Calculated properties

When SnCuPd2 (No. 139) is calculated with r2SCAN+SOC, the average DOS within approximately ±0.2 eV of the Fermi level is 0.427 states/eV per atom and the avg. Fermi velocity vF is 7.289 10⁵ m/s.
When SnSeTe (P63mc) is calculated with MS-B86bl, the average DOS within approximately ±0.2 eV of the Fermi level is 0.266 states/eV per atom.
When RuMgGe2O6 (No. 12) (same cell size and shape as MgRuPb2O6) is calculated with DFT-LDA, the average DOS within approximately ±0.2 eV of the Fermi level is 0.483 states/eV per atom and the max. atomic spin moment ms is 0.001 μB.
When SnLu4C2Sb (No. 187) (same cell size and shape as Sc4SnC2Sb) is calculated with HSE12s, the average DOS within approximately ±0.2 eV of the Fermi level is 0.239 states/eV per atom.